Crystal	Space group	Case	Functional	Remark	Result
trigonal Zn6S5Se	No. 156	As_S defect (site 1 of 5), 20% As	DFT (LDA)	-	calculated gap between the highest occupied and lowest unoccupied levels 0.000 eV
tetragonal SnZnP2	No. 115	V_Sn× defect, 32-atom cell	HSEsol	-	calculated gap between the highest occupied and lowest unoccupied levels 0.000 eV; max. atomic spin moment m_s 0.238 μ_B
monoclinic SnSi4Ge5	No. 8	V_Si× defect (site 2 of 4), 30-atom cell	DFT-PBEsol	-	calculated gap between the highest occupied and lowest unoccupied levels 0.000 eV
triclinic BiSi15	No. 1	middle pair	DFT (LDA)	-	calculated gap between the highest occupied and lowest unoccupied levels 0.000 eV
trigonal AlIn2Sb3	No. 156	Pb_Al defect, 1 in 4	DFT-r2SCAN	-	calculated gap between the highest occupied and lowest unoccupied levels 0.000 eV
cubic ZnMgY4S8	No. 216	P_S defect (next to 1 Zn), 6.25% P	DFT-PBEsol	-	calculated gap between the highest occupied and lowest unoccupied levels 0.000 eV
monoclinic AlSc2N3	No. 10	C_N defect (site 2 of 4), 16.7% C	DFT-HSE06	-	calculated gap between the highest occupied and lowest unoccupied levels 0.000 eV
quartz-type GeO2	-	V_Ge× defect, 27-atom cell	HSE06@PBE	-	calculated gap between the highest occupied and lowest unoccupied levels 2.072 eV; cell spin magnetic moment 4 μ_B; max. atomic spin moment m_s 0.613 μ_B
zinc-blende CdSe	-	In_Cd defect, 1 in 16	DFT-HSE06	-	calculated gap between the highest occupied and lowest unoccupied levels 0.000 eV; max. atomic spin moment m_s 0.065 μ_B
trigonal Bi4P2Te5Se	No. 156	V_Te× defect (site 2 of 5), 36-atom cell	DFT-HSE06	doubtful: the step to a band edge, which was taken from another method's bands, may not hold here	calculated gap between the highest occupied and lowest unoccupied levels 0.000 eV
ZnSiN2	R3m	neutral N vacancy (next to 3 Si and 1 Zn), under -1.2% of biaxial strain in the (0001) plane (on the ordered crystal's own axes), 28-atom cell	PBEsol0	-	calculated gap between the highest occupied and lowest unoccupied levels 0.000 eV; cell spin magnetic moment 1 μ_B; max. atomic spin moment m_s 0.096 μ_B
Al2TaNbO8	Pnc2	neutral Al vacancy (site 2 of 2), 48-atom cell	DFT-r2SCAN	doubtful	calculated gap between the highest occupied and lowest unoccupied levels 0.244 eV